- CdMnGe (No. 129): r2SCAN+rVV10 magnetic moment 0.00 μB/atom
- Fe3Co3Ni2 (No. 99), with the lattice vectors of Fe3Co3Pt2: PBEsol magnetic moment 1.84 μB/atom
- Ba2AgNiSb2 (No. 187): PBEsol+SOC magnetic moment 0.04 μB/atom
- Ta3Nb4Fe (No. 123), ferromagnetic (110) sheets with alternating magnetization: PBEsol magnetic moment 0.00 μB/atom